Simulation summary

Formula  System  Method  Remark  Binding energy of the Mo 3d5/2 photoemission line (zero at the Fermi level, calibrated using one measured line) [eV]  Mo 3d5/2 core-level shift with respect to the substrate line [eV]  Initial-state contribution to the Mo 3d5/2 core-level shift relative to the substrate peak [eV]  Relaxation contribution to the Mo 3d5/2 chemical shift with respect to the substrate peak [eV]
Mo(110), with half a layer of O in threefold hollows (2×1)  surface Mo atom (bonded to O and 10 Mo, and to S of the adsorbate; 1.1 Å below the adsorbate-free surface's top heavy atom) beside reacted EtSH (split into C2H5S (on Mo) and H (on Mo)), coverage 0.89 per nm²  r²SCAN ΔSCF on r²SCAN+rVV10 geometries  its lab check passed, but had no case like this; other products may be lower  228.11  0.21  0.31  -0.10